PBEsol run on wurtzite GaN with Sb on 33.3% of the cation sites, stress-free, one quasi-random Ga32Sb16N48 cell (remark: not checked against measurements; functionals disagree widely) finished: electromechanical coupling coefficient k_t² = 2.1 %